* Na3MnCrS5 in C2/m: GGA-PBE largest atomic moment 2.88 μB, magnetisation 0.00 T, lead of parallel spins over the best other order -7 meV per magnetic atom
* Cs3Zn4As5O18 in P321: a learned potential, on a structure that the potential relaxed and DFT didn't volume by a learned potential, on a structure that it relaxed and DFT didn't 15.14 Å³ per atom, formation energy by a learned potential, on a structure that it relaxed and DFT didn't -1.673 eV per atom, energy above rivals by a learned potential, on a structure that it relaxed and DFT didn't 125 meV per atom